{"formula": "TlNaFr2Cl6", "sg": "Fm-3m, no. 225", "case": "Li substitutional on Na (Li(Na)), substituted fraction x = 1/4", "xc": "rMS-RPBEl", "remark": "doubtful: it includes the strain energy of another functional's geometry", "substitution energy [eV]": 0.36}
{"formula": "RuN2", "sg": "Pnnm, no. 58", "case": "Cu substitutional on Ru (Cu(Ru)), substituted fraction x = 1/8", "xc": "HSE06", "substitution energy [eV]": 1.19}
{"formula": "Fe2Zr3Si3", "sg": "Cmcm, no. 63", "case": "Ge substitutional on Si (Ge(Si)) (next to 2 Fe and 7 Zr), substituted fraction x = 1/18", "xc": "HSE06", "substitution energy [eV]": 0.17}
{"formula": "Zr3La4O12", "sg": "R-3, no. 148", "case": "Cl substitutional on O (Cl(O)) (4-fold site), substituted fraction x = 1/24", "xc": "PBEsol", "substitution energy [eV]": 3.62}
{"formula": "Al3Pt2", "sg": "P-3m1, no. 164", "case": "Ir substitutional on Al (Ir(Al)) (11-fold site), substituted fraction x = 1/27", "xc": "mBEEF", "substitution energy [eV]": 2.85}
{"formula": "AlN", "sg": "P42/mnm, no. 136", "case": "Ga substitutional on Al (Ga(Al)), substituted fraction x = 1/32", "xc": "HSE06", "substitution energy [eV]": 1.98}
{"formula": "Pt2Si", "sg": "P31m, no. 157", "case": "Li substitutional on Si (Li(Si)) (9-fold site), substituted fraction x = 1/9", "xc": "PBEsol", "substitution energy [eV]": 1.31}
{"formula": "Au13Cu2", "sg": "P-1", "case": "In substituting for Au (site 6 of 7), 1 in 26", "xc": "HSE06", "substitution energy [eV]": -0.62}